Computed values

Q: What does r²SCAN+SOC give for CrCo3 (Pm-3m)?
A: The calculated band gap is 0.0 eV.

Q: What does HSE06 hybrid DFT give for AlBiNb6 (Pm-3)?
A: The calculated band gap is 0.0 eV.